Simulation summary

formula; space group; system; theory; remark; me* [mₑ]
tetragonal ordered AlAs₀.₅Sb₀.₅; P-4m2; -; GGA-PBEsol; -; 0.13
orthorhombic Hf2 K1 La1 O6; Amm2; -; GGA-PBE; doubtful; 0.78
ilmenite CdSnO3; R-3; -; RPBE; -; 0.18
monoclinic Al4 F3 N3; C2; biaxially strained by +1% in the (001) plane; GGA-PBEsol; -; 0.33